Formula	System	Method	Remark	Bond length d(N-H) [angstrom]	Bond length d(N-Si) [angstrom]	Length of the N-Si bond to the adsorbed species [angstrom]
β-Si3N4(0001) with 6.0 NH2 and 6.0 NH per nm²	surface N atom (bonded to H and Si, and to Si of the adsorbate; 0.1 Å below the adsorbate-free surface's top heavy atom) beside the adsorbed product of the step N-H* + N-SiH(NMe2)2* → (N)2SiH(NMe2)* + HNMe2 (earlier: SiH(NMe2)3 binds at N-H and loses NMe2 as HNMe2), coverage 0.67 per nm²	r²SCAN+rVV10	the product may have lower forms	1.01	1.71	1.73